Calculated properties

| Crystal | Space group | System | Method | Remark | Vertical emission energy if radiative (electron capture at charge 0) [eV] | Vertical photoionization energy (electron release from charge -1) [eV] | Vertical emission energy if radiative (hole capture at charge -1) [eV] | Vertical photoionization energy (hole release from charge 0) [eV] |
|---|---|---|---|---|---|---|---|---|
| alpha-quartz SiO2 | P3221 | interstitial B, net spin 1 μB at charge 0 and 0 μB at charge -1, in a metastable form at charge 0 | HSE06 | one charge is never the lowest (negative U); such energies were too low in their lab check | 1.50 | 4.98 | 2.85 | 6.32 |